crystal  system  theory  remark  result
metal-insulator-metal stack of amorphous HfO2 and amorphous SiO2 with TiN(001) electrodes (oxygen excess of 1.7 nm⁻²)  O atom (bonded to 3 Hf at 2.05 to 2.25 Å; 2.8 Å from the defect's centre; 4.3 Å into the amorphous HfO2 from the electrode's outer plane) at N on O's site (2.0 Å into the amorphous HfO2 from the electrode's outer plane) in a stack  PBEsol ΔSCF on r2SCAN geometries  atoms' shifts narrowly missed their lab check; one small model of the interface; the oxide's binding energies are probably too high  core-level O 1s binding energy (from the Fermi level, calibrated to one measured line) 531.24 eV
adsorbate-free cubic-phase TaN(100) with structural distortion  O atom (bonded to 2 Ta of the surface; one of 2 alike) of reacted O3 (split into 3 × O (on Ta)), adsorbed at an areal density of 0.65/nm²  PBEsol ΔSCF on r2SCAN+rVV10 geometries  its lab check passed, but had no case like this; the thin slab distorts; the surface is metastable, as it has a lower form; the slab is probably too thin, so it may be 0.4 eV off; other products may be lower  core-level O 1s binding energy (from the Fermi level, calibrated to one measured line) 530.26 eV
amorphous SiO2 bearing 4.1 OH groups per square nanometer  surface O atom (bonded to H and Si, and to B of the adsorbate; donating an H bond to O; 0.1 Å below the adsorbate-free surface's top heavy atom) beside intact adsorbed BH3, adsorbed at an areal density of 0.69/nm²  r2SCAN ΔSCF on r2SCAN+rVV10 geometries  its lab check passed, but had no case like this; one small patch, and a learned potential made the glass; the surface is metastable, as it has a lower form; at best metastable, as a reacted form is lower  core-level O 1s binding energy (from the vacuum level of the adsorbate-free surface, calibrated to one measured line) 539.12 eV; core-level O 1s binding-energy shift (relative to the substrate's own line) 0.92 eV; initial-state part of the O 1s shift (relative to the substrate's own line) 0.66 eV; final-state (screening) part of the O 1s shift (relative to the substrate's own line) 0.26 eV
pristine copper (111) substrate  O atom (bonded to Ru, and to 3 Cu of the surface; one of 3 alike) of intact adsorbed RuO4, adsorbed at an areal density of 1.14/nm²  RPBE ΔSCF on r2SCAN+rVV10 geometries  its lab check passed, but had no case like this  core-level O 1s binding energy (from the Fermi level, calibrated to one measured line) 529.79 eV
pristine RuAl(110)  O atom (bonded to C and Al, and to Al of the surface) of intact adsorbed AlMe2(OiPr), adsorbed at an areal density of 1.00/nm²  RPBE ΔSCF on r2SCAN+rVV10 geometries  its lab check passed, but had no case like this; at best metastable, as a reacted form is lower  core-level O 1s binding energy (from the Fermi level, calibrated to one measured line) 531.50 eV
pristine NiAl(110)  O atom (bonded to C; one of 4 alike) of intact adsorbed Cr(CO)6, adsorbed at an areal density of 1.08/nm²  RPBE ΔSCF on r2SCAN+rVV10 geometries  its lab check passed, but had no case like this; at best metastable, as a reacted form is lower; a charge-transfer final state, so the main line may lie higher  core-level O 1s binding energy (from the Fermi level, calibrated to one measured line) 533.00 eV
amorphous HfO2 bearing 6.7 OH groups per square nanometer  surface O atom (bonded to 2 Hf; accepting an H bond from N; 1.4 Å below the adsorbate-free surface's top heavy atom) beside reacted Sn(NMe2)4 (turned into C8H25N4Sn (with H from the slab, on Hf and O)), adsorbed at an areal density of 0.84/nm²  PBEsol ΔSCF on r2SCAN+rVV10 geometries  its lab check passed, but had no case like this; one small patch, and a learned potential made the glass; other products may be lower  core-level O 1s binding energy (from the vacuum level of the adsorbate-free surface, calibrated to one measured line) 534.34 eV; core-level O 1s binding-energy shift (relative to the substrate's own line) -0.17 eV
OH/4H-SiC(0001) (1 OH on every top-layer Si)  O atom (bonded to O of the surface; accepting 2 H bonds from O) of adsorbed atomic O, adsorbed at an areal density of 1.02/nm²  PBEsol ΔSCF on r2SCAN+rVV10 geometries  an idealized termination; at best metastable, as a reacted form is lower; less sure, as electrons probably drifted into a level that the hole pulls down  core-level O 1s binding energy (from the vacuum level of the adsorbate-free surface, calibrated to one measured line) 536.30 eV
fluorinated α-Al2O3(1-102), with 8.2 terminal F and 8.2 bridging F per nm²  surface O atom (bonded to 4 Al; 2.4 Å below the surface's top heavy atom; one of 10 alike)  HSE06 ΔSCF on r2SCAN+rVV10 geometries  its lab check passed, but had no case like this; the surface is metastable, as it has a lower form  core-level O 1s binding energy (from the vacuum level, calibrated to one measured line) 541.42 eV; core-level O 1s binding-energy shift (relative to the substrate's own line) 0.21 eV
(0001) surface of β-Si3N4 with NH2 and NH coverages of 6.0 and 6.0 nm⁻²  O atom (bonded to C and Hf; accepting an H bond from N; one of 4 alike) of intact adsorbed Hf(OiPr)4, adsorbed at an areal density of 0.67/nm²  HSE06 ΔSCF on r2SCAN+rVV10 geometries  its lab check passed, but had no case like this  core-level O 1s binding energy (from the vacuum level of the adsorbate-free surface, calibrated to one measured line) 534.90 eV
monoclinic HfO2(010) between TiN(001) electrodes with 7.5 more O per nm²  O atom (bonded to 2 Ti at 2.05 to 2.14 Å and 2 Hf at 2.17 to 2.18 Å; 2.1 Å into the monoclinic HfO2(010) from the electrode's outer plane) in a stack  r2SCAN ΔSCF  atoms' shifts narrowly missed their lab check; one small model of the interface; the oxide's binding energies are probably too high  core-level O 1s binding energy (from the Fermi level, calibrated to one measured line) 529.75 eV
pristine TiN(100)  O atom (bonded to C, and to Ti of the surface) of intact adsorbed acetic acid, adsorbed at an areal density of 0.86/nm²  r2SCAN ΔSCF on r2SCAN+rVV10 geometries  its lab check passed, but had no case like this  core-level O 1s binding energy (from the Fermi level, calibrated to one measured line) 532.73 eV
clean CoSi2(111) with the surface stacking sequence Si/Co/Si  O atom (bonded to C, and to Si of the surface; O-C 1.39 Å, O-surface Si 1.75 Å) of intact adsorbed W(CO)6, adsorbed at an areal density of 0.91/nm²  PBEsol ΔSCF on r2SCAN+rVV10 geometries  its lab check passed, but had no case like this; partly dissociated, with a bond stretched by over 18%; at best metastable, as a reacted form is lower  core-level O 1s binding energy (from the Fermi level, calibrated to one measured line) 531.12 eV
hydroxylated monoclinic ZrO2(-111) surface (4.5 bridging OH/nm²)  surface O atom (bonded to H and Zr; accepting an H bond from N; 0.4 Å above the adsorbate-free surface's top heavy atom) beside intact adsorbed SiMe3(NHSiMe3), adsorbed at an areal density of 0.75/nm²  r2SCAN ΔSCF on r2SCAN+rVV10 geometries  its lab check passed, but had no case like this; a bond of the surface opens  core-level O 1s binding energy (from the vacuum level of the adsorbate-free surface, calibrated to one measured line) 535.53 eV; core-level O 1s binding-energy shift (relative to the substrate's own line) 0.86 eV; initial-state part of the O 1s shift (relative to the substrate's own line) -0.10 eV; final-state (screening) part of the O 1s shift (relative to the substrate's own line) 0.96 eV
amorphous Al2O3 between W(110) electrodes  O atom (bonded to 1 Al at 1.82 Å and 3 W at 2.19 to 2.28 Å; 1.5 Å outside the electrode's outer plane) in a stack  LAK ΔSCF on r2SCAN geometries  atoms' shifts narrowly missed their lab check; one small model of the interface; the stack has a lower, rebuilt form; the oxide's binding energies are probably too high  core-level O 1s binding energy (from the Fermi level, calibrated to one measured line) 531.36 eV
amorphous Al2O3 sandwiched between TiN(001) electrodes with 5.2 additional O atoms/nm²  O atom (bonded to 4 Al at 1.82 to 2.14 Å; 4.6 Å from the defect's centre; 4.0 Å into the amorphous Al2O3 from the electrode's outer plane) at an O vacancy (1.9 Å into the amorphous Al2O3 from the electrode's outer plane) in a stack  r2SCAN ΔSCF  atoms' shifts narrowly missed their lab check; one small model of the interface; the stack has a lower, rebuilt form; the oxide's binding energies are probably too high  core-level O 1s binding energy (from the Fermi level, calibrated to one measured line) 531.60 eV
amorphous InGaZnO4 bearing 6.9 OH groups per square nanometer  surface O atom (bonded to H and Ga, and to Hf of the adsorbate; 0.8 Å above the adsorbate-free surface's top heavy atom) beside the adsorbed product of the step O-H* + HfCl4 → O-HfCl3* + HCl, adsorbed at an areal density of 0.86/nm²  PBEsol ΔSCF on r2SCAN+rVV10 geometries  its lab check passed, but had no case like this; one small patch, and a learned potential made the glass; the surface is metastable, as it has a lower form; the product may have lower forms  core-level O 1s binding energy (from the vacuum level of the adsorbate-free surface, calibrated to one measured line) 537.74 eV; core-level O 1s binding-energy shift (relative to the substrate's own line) 3.09 eV
gaseous triethoxoaluminium (Al(OEt)3)  O atom (bonded to C and Al; one of 3 alike), molecule in vacuo  HSE06 ΔSCF on r2SCAN+rVV10 geometries  its lab check passed, but lacked some of these elements  core-level O 1s binding energy (from the vacuum level, calibrated to one measured line) 537.19 eV; core-level O 1s binding-energy shift (relative to O bonded to 2 H in gaseous H2O) -2.71 eV
amorphous ZrO2 between TiN(001) electrodes with 5.2 more O per nm²  O atom (bonded to 2 Zr at 1.91 to 2.00 Å with an angle of 160°; 4.3 Å into the amorphous ZrO2 from the electrode's outer plane) in a stack  PBEsol ΔSCF on r2SCAN geometries  atoms' shifts narrowly missed their lab check; one small model of the interface; the oxide's binding energies are probably too high  core-level O 1s binding energy (from the Fermi level, calibrated to one measured line) 529.61 eV
SiO2/4H-SiC (polar faces, model 4)  mean line of the regular O atoms inside the amorphous SiO2 in a stack  HSE06 ΔSCF  one small model of the interface  core-level O 1s binding energy (from the valence band maximum of 4H-SiC, calibrated to one measured line) 530.92 eV
pristine iridium (111) substrate  O atom (bonded to Mo, and to Ir of the surface) of intact adsorbed MoOCl4, adsorbed at an areal density of 0.98/nm²  PBEsol ΔSCF on r2SCAN+rVV10 geometries  its lab check passed, but had no case like this; partly dissociated, with a bond stretched by over 18%; at best metastable, as a reacted form is lower  core-level O 1s binding energy (from the Fermi level, calibrated to one measured line) 530.37 eV
pristine (101) facet of anatase TiO2  O atom (bonded to H and C, and to Ti of the surface) of intact adsorbed MeOH, adsorbed at an areal density of 0.86/nm²  HSE06 ΔSCF on r2SCAN+rVV10 geometries  -  core-level O 1s binding energy (from the vacuum level of the adsorbate-free surface, calibrated to one measured line) 539.29 eV; core-level O 1s binding-energy shift (relative to the substrate's own line) 3.65 eV
bare wurtzite ZnO(10-10)  surface O atom (bonded to 3 Zn, and to Hf of the adsorbate; 1.0 Å below the adsorbate-free surface's top heavy atom; one of 2 alike) beside the adsorbed product of the step HfCl3* → HfCl2* + Cl* (earlier: HfCl4 dissociates at its bond to Cl), coverage 0.75 per nm²  HSE06 ΔSCF on r2SCAN+rVV10 geometries  its lab check passed, but had no case like this; the product may have lower forms  core-level O 1s binding energy (from the vacuum level of the adsorbate-free surface, calibrated to one measured line) 535.71 eV; core-level O 1s binding-energy shift (relative to the substrate's own line) 0.34 eV
(OH + H)/AlN(10-10) (one Al-OH bond per top Al, one N-H bond per top N)  surface O atom (bonded to Al, and to Hf of the adsorbate; level with the adsorbate-free surface's top heavy atom) beside the adsorbed product of the step O-H* + HfCl4 → O-HfCl3* + HCl, adsorbed at an areal density of 1.08/nm²  PBEsol ΔSCF on r2SCAN+rVV10 geometries  its lab check passed, but had no case like this; the surface is metastable, as it has a lower form; the product may have lower forms  core-level O 1s binding energy (from the vacuum level of the adsorbate-free surface, calibrated to one measured line) 535.50 eV